First-principles data

WC gives the (100) surface of ScGeO in P4/nmm (7.4 Å film) (remark: doubtful: it includes the strain energy of another functional's geometry) a surface energy σ of 1.2 J m-2. HSE06 hybrid DFT predicts that Cl at the B position in tetragonal BNi₂ in I4/mcm, no. 140 (site fraction 1/8) has a substitution energy of 3.6 eV. MACE-MPA-0+D3(BJ) (machine-learned potential) predicts that monoclinic Li₄OS₅Sn₂ in Cm, no. 8 has a G_VRH of 16.48 GPa, a Hill-averaged Young's modulus of 43.47 GPa, a maximum zone-centre phonon frequency ω_max of the modelled cell of 492.5 1/cm, a mixing enthalpy with respect to Cmc21 Li₂SnO₃ and Cmc21 Li₂SnS₃ of 41.08 meV per atom, a Poisson's ratio (Hill) of 0.319 and a polycrystalline longitudinal elastic wave velocity v_l of 4.451 km s⁻¹. PBEsol+DMFT gives monoclinic NaO₆RuSr₂ in P2₁/c, no. 14 a highest long-lived on-site d-electron moment in the paramagnetic (PM) phase of 0.603 Bohr magnetons and a largest instantaneous d-electron local moment of 1.767 Bohr magnetons. DFT (PBEsol) predicts that tetragonal Ga₂Hf₂Ti in P4/mbm, no. 127 has a DOS near E_F (about ±0.4 eV) of 1.002 states/eV per atom, a spin polarization near E_F of -1.21 % and a largest on-site spin moment of 0.490 Bohr magnetons. HISS gives a (1 1 0)-oriented tetragonal ordered Ba₀.₂₅Sr₀.₇₅S surface in P4/mmm, no. 123 (6.1 Å thin film) an IP of 5.2 eV. HSE12 predicts that a (112̄0)-oriented rhombohedral Hg₂Se₃Te₂Zn₃ surface in R3m, no. 160 (8.5 Å thin film) has a calculated electronic band gap of 2.1 eV. r2SCAN+rVV10 predicts that a neutral Se vacancy (site 2 of 8) in NbWMo2Se8 in Cm (24-atom cell) has a mean outward displacement of first-shell atoms from the defect site of -0.035 angstrom. HSE06 hybrid DFT predicts that CaSc2Pt3 in P4/mmm has a DOS near E_F (about ±0.2 eV) of 0.449 states/eV per atom. r2SCAN meta-GGA predicts that WPd3 in Pmmn has a V/N of 15 A^3/atom. r2SCAN meta-GGA predicts that tetragonal Hf₈Si in I4/mmm, no. 139 has a unit cell dimension a of 9.386 angstrom and a c-axis length of 4.270 angstrom. r2SCAN+rVV10 predicts that Co at the Sn position in ilmenite-type O₃SnZn in R3̄, no. 148 (site fraction 1/8) has a total spin moment m_s of the cell of 5 Bohr magnetons and a largest on-site spin moment of 3.156 Bohr magnetons. mBEEF predicts that a neutral C interstitial in MgLaSn in P63/mmc (36-atom cell) has a DOS near E_F (about ±0.4 eV) of 0.484 states/eV per atom. HSE06 hybrid DFT predicts that a neutral Ca interstitial in Ca3SnSe4 in Cmmm (32-atom cell, from the pure elements) (remark: doubtful: it includes the strain energy of another functional's geometry) has an E_f of 1.2 eV. PET-OMAD-S (machine-learned potential) predicts that orthorhombic CGe₄La₄NSc₄ in Cmmm, no. 65 has a K_0 of 68 GPa. HSE06 hybrid DFT gives P substituting for C (site 3 of 3) in Ta3Mo5C4N4 in Cm (1 in 8) a DOS near E_F (about ±0.4 eV) of 0.260 states/eV per atom. PET-OMat-S (machine-learned potential) gives a (1 1 0)-oriented tetragonal Co₃Zn surface in P4/mmm, no. 123 (3.6 Å thin film) a surface energy σ of 2.0 J m-2. MGGAC gives a (101̄1)-oriented hexagonal CaY₃ surface in P6₃/mmc, no. 194 (8.5 Å thin film) a workfunction of 3.1 eV. vdW-DF2 predicts that Rh at the Si position in monoclinic Lu₂O₇Si₂ in C2/m, no. 12 (25% Rh-doped) has a calculated energy separation between the highest filled and lowest empty states of 0.645 eV. HSE06 hybrid DFT predicts that a neutral C-on-N antisite in triclinic CCrNTi in P1̄, no. 2 (32-atom supercell) (remark: doubtful: the cells may differ in a second way, such as a distortion that only some of them made, so their differences needn't come from the stated change) has a largest on-site spin moment of 2.354 Bohr magnetons. r2SCAN meta-GGA gives monoclinic HNa₂PZn in P2₁/m, no. 11 an electron effective mass m* of 0.55 m₀. PET-MAD-S 1.6 (machine-learned potential) predicts that orthorhombic F₆Hg₂TlW in Immm, no. 71 (remark: without LO-TO splitting) has a highest optical phonon frequency at Γ of 626 1/cm. HSE06 hybrid DFT gives a (1 1 0)-oriented monoclinic La₂O₇Si₂ surface in C2/m, no. 12 (11.4 Å thin film) an electron affinity of 1.0 eV. HSE06 hybrid DFT gives As substituting for Sb in YbCuSb in Cmc21 (1 in 8) (remark: doubtful: the cells may differ in a second way, such as a distortion that only some of them made, so their differences needn't come from the stated change) a DOS near E_F (about ±0.4 eV) of 0.064 states/eV per atom. HSE06 hybrid DFT gives Ag at the Na position in juangodoyite C₂CuNa₂O₆ in P2₁/c, no. 14 (site fraction 1/8) (remark: doubtful) a calculated largest energy gap near the Fermi level of 3.489 eV. HSE06 hybrid DFT predicts that a (112̄0)-oriented rhombohedral AgCuInPd₂ surface in R3m, no. 160 (8.7 Å thin film) has a calculated electronic band gap of 0.0 eV. DFT (PBEsol) gives a neutral W-on-V antisite in V2WB6 in P6/mmm (27-atom cell, from the pure elements) an E_f of 2.1 eV. r2SCAN meta-GGA predicts that monoclinic Ge₂Hf₃Pd₄Si₂ in C2/m, no. 12 has a unit cell dimension a of 7.877 angstrom, a lattice constant b of 13.23 angstrom and a c-axis length of 3.980 angstrom. HSE12 gives ZrNb3Ta2Au4 in Amm2 a calculated electronic band gap of 0.0 eV. DFT-LDA predicts that Si substituting for Ga (site 1 of 3) in Ga3AlN3P in Pm (1 in 12) (remark: doubtful: it includes the strain energy of another functional's geometry) has a substitution energy of 0.4 eV. TASK predicts that Zn at the Cd position in cubic BeCd₃Te₄ in P4̄3m, no. 215 (site fraction 1/12) has a calculated largest energy gap near the Fermi level of 2.477 eV and a calculated energy separation between the highest filled and lowest empty states of 2.477 eV. DFT (PBEsol) gives rhombohedral B₂MnO₆Ti in R3̄, no. 148 a K_0 of 149 GPa.